Computed values

Compound; Symmetry; System; Theory; Remark; Result
Cl5 Cs2 F1 Ir1; I4mm; (100) surface plane, 7.1 Å film; r2SCAN+D3(BJ); -; surface energy γ 0.2 J m⁻²
Ag7 Al3; P1; neutral Al-site vacancy (V_Al) (site 1 of 3), 30-atom cell; DFT-PBEsol; -; DOS within ~0.4 eV of E_F 0.291 states/eV per atom
SnSe5; C2/m; sheet, 4 layers; HSE06+D3; -; calculated min. direct gap 1.476 eV
Ca1 Ir1 Sn1; P4/nmm; -; MACE-MPA-0 (machine-learned potential); -; mean atomic volume 24 Å^3/atom
Fe1 Hf2 In1; P4/mmm; -; DFT-HSE06; -; DOS within ~0.4 eV of E_F 0.485 states/eV per atom
Se8 Sn3 Te1; -; I atom occupying a Se lattice site (I_Se) (next to 3 Sn) in a sheet, 1 in 24; DFT (LDA); -; "calculated largest spacing between adjacent energy levels near the Fermi level 0.320 eV; calculated HOMO-LUMO energy gap ΔE_HL 0.000 eV"
La3 Pt1 Te2; I4/mmm; (100) surface plane, 4.5 Å film; DFT-r2SCAN; -; surface energy γ 0.8 J m⁻²
Cu1 Pd2 Ta1; P4/mmm; (110) surface plane, 4.0 Å film; DFT-HSE06; -; DOS within ~0.2 eV of E_F 0.527 states/eV per atom
Fe5 O8; C2/m; (100) surface plane, 14.3 Å film; DFT-HSE06; doubtful: the run may have ended in a false, metastable or unconverged electronic or spin state; IP 5.0 eV
Ba2 H2 Te1; I4/mmm; -; HISS+SOC; -; calculated min. direct gap 2.409 eV
Cr1 Ir7; Fm-3m; Co atom occupying a Cr lattice site (Co_Cr), 1 in 4; SevenNet-0 (machine-learned potential); -; ΔE_sub 1.3 eV
Al2 O1 Y6; Fm-3m; (111) surface plane, 10.9 Å film; HISS; doubtful: it includes the strain energy of another functional's geometry; surface energy γ 1.1 J m⁻²
Ga1 Hf2 N1; R-3m; Ta atom occupying a Hf lattice site (Ta_Hf), 1 in 14; DFT-HSE06; -; DOS within ~0.4 eV of E_F 0.289 states/eV per atom
CoAu2CuSn4; P3m1; (11-20) surface, 10.3 Å film; MS1; doubtful: it includes the strain energy of another functional's geometry; surface energy γ 1.0 J m⁻²
CaLa2Pd2; P4/mbm; (100) surface, 11.9 Å film; DFT-r2SCAN; -; "average nearest-neighbor distance ⟨d_NN⟩ 2.911 Å; film thickness t from the outermost nuclear positions 10.46 Å; separation of the closest pair of atoms 2.808 Å"
Co1 O6 Ru1 Sr1; P312; neutral native O interstitial (O_i), 27-atom cell; DFT-r2SCAN; doubtful; maximum host-atom displacement 0.494 Å